orthorhombic YGa3N4 (Cmmm) was studied in LDA (remark: doubtful), where its mean density of states in a window of roughly ±0.2 eV centred on EF equals 0.072 states/eV per atom. Within SCAN, Ta3C2 (P63/mmc) is found to have a mean density of states in a window of roughly ±0.2 eV centred on EF of 0.548 states/eV per atom.